Calculated properties

According to r2SCAN, ZnPt2Ta (No. 139) (remark: the magnetic order is undecided) has a magnetic moment of 0.18 μB/atom.

At the r2SCAN level, AlMo2Nb (No. 225) shows a magnetic moment of 0.00 μB/atom.

At the r2SCAN level, ZrGeF6 (No. 146) shows a magnetic moment of 0.00 μB/atom.

At the r2SCAN level, Na3Pt2B (P4/mbm) shows a magnetic moment of 0.00 μB/atom.

At the r2SCAN level, Ti2HgSrO6 (No. 26) shows a magnetic moment of 0.00 μB/atom.

According to r²SCAN+rVV10, BiKP2S6 (No. 4) has a magnetic moment of 0.00 μB/atom.

At the r²SCAN+rVV10 level, Li2AuAlP2 (Ibam) shows a magnetic moment of 0.00 μB/atom.

At the PBEsol level, ZnHg2Tm (No. 225) (remark: 4f moments left out) shows a magnetic moment of 0.00 μB/atom.